DFT results

Cu2Au3Zr3 [P-62m, No. 189]; SevenNet-l3i5 (machine-learned potential) (remark: doubtful: it relaxed to a cell whose proportions differ from the given one's by over 8%); cell volume per atom: 18.4 Å³ per atom
ZnCu2Au [Pmm2, No. 25]; DFT (r2SCAN); cell volume per atom: 13.5 Å³ per atom
In3Mg2 [R-3m, No. 166]; DFT (r2SCAN); cell volume per atom: 23.8 Å³ per atom
InAu5Pd6 [Immm, No. 71]; PET-OMat-S (machine-learned potential); cell volume per atom: 16.8 Å³ per atom